{"formula": "ordered CdSe0.5Te0.5", "sg": "#31", "xc": "BLYP", "V/N [Å^3/atom]": 35.0}
{"formula": "SbSeCl", "sg": "#186", "xc": "PET-MAD-S 1.6+D3(BJ) (machine-learned potential)", "V/N [Å^3/atom]": 27.7}
{"formula": "Ca2PtAu", "sg": "#123", "xc": "MACE-MPA-0 (machine-learned potential)", "V/N [Å^3/atom]": 22.6}
{"formula": "Cu6Ru6NbIr3", "sg": "#156", "xc": "r²SCAN", "V/N [Å^3/atom]": 13.4}
{"formula": "YLu7N4Bi4", "sg": "#121", "xc": "MACE-MPA-0 (machine-learned potential)", "V/N [Å^3/atom]": 22.3}
{"formula": "MgRh2Si", "sg": "#63", "xc": "r²SCAN", "V/N [Å^3/atom]": 14.3}
{"formula": "marcasite-type RuN2", "xc": "r²SCAN", "V/N [Å^3/atom]": 9.0}
{"formula": "OsSi2", "sg": "#64", "xc": "PBEsol", "V/N [Å^3/atom]": 14.0}